{"compound": "Ir(111), with a quarter layer of O in fcc hollows (2×2)", "system": "surface Ir atom (bonded to 9 Ir, and to O of the adsorbate; 1.2 Å below the adsorbate-free surface's top heavy atom) beside intact adsorbed HCOOH, coverage 0.98 per nm²", "method": "r2SCAN+rVV10", "shortest Ir–Ir bond [angstrom]": 2.71, "longest Ir–Ir bond [angstrom]": 2.74, "Ir–O bond length to the adsorbate [angstrom]": 2.14}